formula  space group  theory  remark  magnetic moment [Bohr magnetons per atom]
KNb2Ni8Bi2  I4/mmm, No. 139  DFT-r2SCAN  -  0.00
ordered Sn0.5Ge8.5As  R3m, No. 160  r2SCAN+rVV10  -  0.00
ordered Zr2Si2AsSe0.5S0.5  Amm2, No. 38  DFT-r2SCAN  -  0.00
Cu3MgGaSnO6  C2, No. 5  DFT-r2SCAN  -  0.00
ScCo8Ru8InAl14  P-4m2, No. 115  DFT-r2SCAN  -  0.00
Bi3SbS6  Cm  r2SCAN+D4  -  0.00
CsSc4B4O2N  R3m  DFT-r2SCAN  -  0.00
Cu2HgIn2S5  Cm, No. 8  DFT-r2SCAN  -  0.00
BeB2C2  I-42d, No. 122  DFT-r2SCAN  -  0.00
Y8P3S4  C2/m, No. 12  DFT-r2SCAN  -  0.00
AgBi4Te3  R-3m, No. 166  r2SCAN+D4  -  0.00
PdNb7S16  Pmma, No. 51  r2SCAN+rVV10  the magnetic order is undecided  0.00
Th2CBr  R-3m, No. 166  r2SCAN+rVV10  -  0.00
Y7H2O7F5  P-1, No. 2  DFT-r2SCAN  -  0.00
ordered Ba0.5Sr1.5GaNbO6  Ibam, No. 72  DFT-r2SCAN  -  0.00
Ni3Sn2  Pnma, No. 62  DFT-HSE06  -  0.18
Sc6B8NF  P2_1/m, No. 11  DFT-r2SCAN  -  0.00
K2Ag3Au7  Imm2, No. 44  DFT-r2SCAN  -  0.00
ordered GaSb0.25As0.25P0.5  Pmn2_1, No. 31  r2SCAN+rVV10  -  0.00
Ba4Ir  I4_1/amd, No. 141  r2SCAN+rVV10  -  0.00
Pt4Al  I4/m, No. 87  DFT-r2SCAN  the magnetic order is undecided  0.06
CsCa3Ge4  Pmmn, No. 59  DFT-r2SCAN  -  0.00
GaSCl  R3m  HSE06+D3  -  0.00
K2S (potassium sulphide)  P-62m, No. 189  r2SCAN+rVV10  -  0.00
SrCu2O2  I41/amd  optB86b-vdW  -  0.00
Sc8C5F3  P-4m2  DFT-PBEsol  -  0.00
Ru2SnTe  Pmn2_1, No. 31  r2SCAN+rVV10  the magnetic order is undecided  0.00
Cs2CoO4  Pnma, No. 62  DFT-r2SCAN  -  0.00
Ge3B7As3N7  P-3  DFT-r2SCAN  -  0.00
RhAuBi2  P-3m1, No. 164  DFT-r2SCAN  -  0.00
KZn2RhSe4  P-3m1  DFT-HSE06  -  0.00
TiIr2Zn  Fm-3m, No. 225  DFT-r2SCAN  -  0.00